crystal  symmetry  case  functional  remark  result
chromium(III) nitride  I4/mmm  under uniaxial strain of -2% in the [100] direction  TASK  -  net moment 0.0 μB per atom
Sb₃Ga₃N₅As  P3m1  -  hybrid DFT (HSE06)  -  density of states within about 0.4 eV of the Fermi level 0.151 states/eV per atom
CaBa₃Te₄  P4/mmm  -  HSEsol  -  calculated smallest direct gap 2.138 eV
Hg₅Pt₃  Cmmm  constrained to the Pt₃Ag₅ lattice  DFT (r2SCAN)  -  mean distance to the nearest neighbour 2.779 Å; mean distance from the Hg site to its 12 nearest neighbours 2.860 Å
indium(II) sulfide  Pnnm  under uniaxial strain of +1.5% in the [100] direction  GLLB-SC  doubtful  hole mass (harmonic mean over directions) 0.882 m_e
B20 chromium monogermanide  P2₁3  (001) biaxial strain, ε = -3%  DFT (PBEsol)  -  density of states within about 0.2 eV of the Fermi level 0.927 states/eV per atom; spin polarisation near the Fermi level 28.18 %; largest spin moment on one atom 0.710 μB; energy relative to the unstrained cell 28.11 meV/atom; mean in-plane stress, positive in tension -11.84 GPa
In₂O₂ClBr  Pmm2  -  MACE-MPA-0+D3(BJ) (machine-learned potential)  -  bulk modulus 26 GPa
BaCaCuZn4Ge3  P-4m2  -1.5% biaxial strain in the (001) plane  DFT (r2SCAN)  -  calculated band gap 0.0 eV
Al₂Co₄FeW  R3̄m  -  AM05  -  calculated band gap 0.0 eV
SnCoTiLi  F4̄3m  constrained to the LiTiRhSn lattice  DFT (PBEsol)  -  mean distance to the nearest neighbour 2.693 Å; mean distance from the Co site to its 8 nearest neighbours 2.693 Å
PbHf₃O  Cmcm  (010) biaxial strain, ε = -2%  DFT (r2SCAN)  -  lattice constant a 3.198 Å; lattice constant b 11.87 Å; lattice constant c 9.345 Å; density 14.20 g/cm³; mean distance to the nearest neighbour 2.390 Å; shortest distance from Hf to its first shell of neighbours 2.210 Å
W₆Nb  C2/m  -  MACE-MPA-0 (machine-learned potential)  -  energy of formation 0.0 eV per atom
MgZn2HgSe4  Ama2  -  DFT (r2SCAN)  -  energy of formation -0.8 eV per atom
C4H4I2CdN2  C2/c  -  rVV10  -  density 3.525 g/cm³; mean distance to the nearest neighbour 1.527 Å; lattice constant a 11.22 Å; lattice constant b 13.39 Å; lattice constant c 7.632 Å; β of the conventional cell 132.8 °
tetragonal perovskite potassium metaniobate  -  -  r²SCAN0  -  calculated smallest direct gap 4.979 eV
InBi₂O₄F  C2/m  -  DFT (PBEsol)  -  median energy of the optical transitions 6.042 eV
SnGeBi4Te8  C2/m  -  r²SCAN+rVV10  -  density 7.267 g/cm³; mean distance to the nearest neighbour 3.048 Å; lattice constant a 28.24 Å; lattice constant b 4.378 Å; lattice constant c 7.603 Å; β of the conventional cell 95.31 °
dipotassium ditelluride  Pbam  constrained to the RbTe lattice  DFT (PBEsol)  -  calculated smallest direct gap 0.790 eV
AgBSi₄N₄  P4̄3m  -  BLYP  -  mean electron mass 0.49 electron masses
TaSi₅CGe₅  P3m1  -  rSCAN  -  density of states within about 0.4 eV of the Fermi level 0.369 states/eV per atom
C8H7PO2  P21  -  DFT (r2SCAN)  -  mean electron mass 4.57 electron masses
AuSn  P4/mmm  -  rVV10  -  density of states within about 0.2 eV of the Fermi level 0.464 states/eV per atom; mean Fermi velocity 11.13 10⁵ m/s
In₂NSb  R3m  -  DFT (PBEsol)  -  volume 24 Å³ per atom
AuSbSe  C2/m  constrained to the AuSbTe lattice  DFT (r2SCAN)  -  mean distance to the nearest neighbour 2.650 Å; mean distance from the Se site to its 4 nearest neighbours 2.845 Å